Simulation summary

- SnSi3O8 [Immm]: DFT (PBEsol) calculated direct gap Eg,dir 3.522 eV
- AsIn3Sb2 [#156]: PBE+D3(BJ) (remark: doubtful) C44 17.73 GPa, Poisson's ratio from the Hill-averaged bulk and shear moduli 0.299, Vickers hardness (empirical model) 3.103 GPa, longitudinal sound speed in the polycrystalline material 3.601 km s⁻¹, transverse acoustic velocity vT in polycrystalline form 1.927 km s⁻¹, Debye temperature from elastic constants 199.4 K
- FeIr2Ni [#123]: revPBE (remark: not the ground state) electronic DOS in a window of about ±0.2 eV centered on the Fermi energy 1.217 states/eV per atom, ⟨vF⟩ 3.160 10⁵ m/s, spin polarization near EF 21.05 %, maximum atom-resolved spin moment 2.646 Bohr magnetons
- Ta2NbVO10 [Pm], at 4.5 GPa: DFT (PBE) cell volume per atom 13.4 Å³ per atom
- AlGaMo6 [#200]: DFT-LDA electronic DOS in a window of about ±0.2 eV centered on the Fermi energy 0.441 states/eV per atom
- CdMgO4Pb2 [#6], +5.4% shear strain between [001] and [010]: DFT (PBE) εs 11.5
- AlInN3Sc [#156]: MACE-MPA-0 (machine-learned potential) C44 99.25 GPa, Poisson's ratio from the Hill-averaged bulk and shear moduli 0.273, longitudinal sound speed in the polycrystalline material 7.803 km s⁻¹, transverse acoustic velocity vT in polycrystalline form 4.357 km s⁻¹, Debye temperature from elastic constants 649.7 K
- Ru6Si4SrZr [#191]: DFT (PBE) electronic DOS in a window of about ±0.4 eV centered on the Fermi energy 0.838 states/eV per atom